When rutile hafnia (+3% strain along [110], no Poisson relaxation) is calculated with GLLB-SC, the hole mass (harmonic mean over directions) is 2.395 m_e.
We ran GGA-PBE on SnCSi₂O₈ (C2, #5) ((001) in-plane biaxial strain of -0.75%) (remark: doubtful) and found that its hole mass (harmonic mean over directions) is 3.567 m_e.
When BaSrHf₂O₆ (Pmm2, #25) (+3% (100) biaxial strain, out-of-plane dimension fixed) is calculated with GGA-PBE (remark: doubtful), the hole mass (harmonic mean over directions) is 1.690 m_e.
We ran LAK on BaPbSn₂O₆ (Amm2, #38) (remark: doubtful) and found that its hole mass (harmonic mean over directions) is 1.481 m_e.
We ran revPBE on ZrOS (P213) and found that its hole mass (harmonic mean over directions) is 0.649 m_e.
When SnSiO4 (P21) (-1.5% biaxial strain in the (010) plane) is calculated with GGA-PBEsol (remark: doubtful), the hole mass (harmonic mean over directions) is 4.591 m_e.
We ran PBEsol+U on emplectite (CuBiS₂) ((001) in-plane biaxial strain of +1.2%) and found that its hole mass (harmonic mean over directions) is 1.399 m_e.
We ran GGA-PBE on CdSnO3 (C2/m) (+2.4% uniaxial strain along [010], other dimensions held) and found that its hole mass (harmonic mean over directions) is 2.572 m_e, its energy relative to the unstrained cell is 4.433 meV/atom and its uniaxial stress, positive in tension is 4.220 GPa.
We ran GGA-PBEsol on Hf3Ge3N8 (R3) (remark: doubtful) and found that its hole mass (harmonic mean over directions) is 3.155 m_e.
When LiLaV₂O₇ (I4̄m2, #119) is calculated with GGA-PBEsol (remark: doubtful: the gap is so narrow that the bands may be inverted), the hole mass (harmonic mean over directions) is 1.335 m_e.
We ran RPBE on ordered Ge₀.₅Si₀.₅O₂ (P2₁/c, #14) and found that its hole mass (harmonic mean over directions) is 1.282 m_e.
We ran r²SCAN on ScInN2 (R-3m) and found that its hole mass (harmonic mean over directions) is 0.433 m_e.
When Ge₂TiSnO₆ (P4mm, #99) is calculated with GGA-PBEsol, the hole mass (harmonic mean over directions) is 0.743 m_e.
We ran optB86b-vdW on InGaAl₂N₄ (P3m1, #156) and found that its hole mass (harmonic mean over directions) is 0.762 m_e.
We ran GGA-PBE on ordered ZnS₀.₄Se₀.₆ (I4̄m2, #119) ((100) in-plane biaxial strain of +1.5%) and found that its hole mass (harmonic mean over directions) is 0.270 m_e, its energy relative to the unstrained cell is 3.401 meV/atom and its mean in-plane stress, positive in tension is 1.735 GPa.
We ran PBE+D3(BJ) on AgH₄SbO₄ (P2/m, #10) and found that its hole mass (harmonic mean over directions) is 1.621 m_e.
We ran LDA on ordered In₀.₂Ga₀.₈N (R3m, #160) and found that its hole mass (harmonic mean over directions) is 0.453 m_e.
We ran GGA-PBEsol on PbCd3S2Se2 (Cm) (-1% biaxial strain in the (100) plane) (remark: doubtful) and found that its hole mass (harmonic mean over directions) is 0.754 m_e.
Measurements on GaN (P63mc) find a hole mass of 0.6 m_e (density-of-states). When zinc-blende GaN (F-43m) is calculated with GGA-PBEsol, the hole mass (harmonic mean over directions) is 0.352 m_e.
We ran GLLB-SC on TiSiC₂ (P3m1, #156) (at a pressure of 12 GPa) and found that its hole mass (harmonic mean over directions) is 0.800 m_e.
We ran GGA-PBEsol on BST50 (P4/mmm, #123) (remark: doubtful) and found that its hole mass (harmonic mean over directions) is 1.144 m_e.
We ran GGA-PBEsol on LiLaSn₂O₆ (I4̄2m, #121) (remark: doubtful) and found that its hole mass (harmonic mean over directions) is 1.954 m_e.
We ran GGA-PBEsol on MgInAlO₄ (Imma, #74) (+1% [001] uniaxial strain) and found that its hole mass (harmonic mean over directions) is 1.438 m_e, its energy relative to the unstrained cell is 0.500 meV/atom and its uniaxial stress, positive in tension is 1.542 GPa.
We ran optB88-vdW on Zr3TiO8 (Amm2) (remark: doubtful) and found that its hole mass (harmonic mean over directions) is 1.769 m_e.
We ran LDA on BaSrZr₂O₆ (Amm2, #38) and found that its hole mass (harmonic mean over directions) is 1.276 m_e.
We ran LDA on ordered Hf₀.₇₅Zr₀.₂₅O₂ (Amm2, #38) (remark: doubtful) and found that its hole mass (harmonic mean over directions) is 1.152 m_e.
When ScIn₂AlO₆ (Cm, #8) is calculated with r2SCAN+D3(BJ) (remark: doubtful), the hole mass (harmonic mean over directions) is 3.178 m_e.
We ran GGA-PBEsol on Mg3Al2O6 (R3m) (remark: doubtful) and found that its hole mass (harmonic mean over directions) is 2.802 m_e.
When ordered Ga₀.₇₅In₀.₂₅P (R3m, #160) is calculated with LDA, the hole mass (harmonic mean over directions) is 0.210 m_e.
We ran revPBE+D3(BJ) on CsLi₆BiO₆ (R3̄m, #166) and found that its hole mass (harmonic mean over directions) is 1.744 m_e.
We ran GGA-PBE on Ba2SrZr3O9 (Cmmm) (remark: doubtful) and found that its hole mass (harmonic mean over directions) is 1.225 m_e.
We ran r2SCAN+rVV10 on defect chalcopyrite CdAl₂Te₄ (+3% (001) biaxial strain, out-of-plane dimension fixed) and found that its hole mass (harmonic mean over directions) is 0.367 m_e.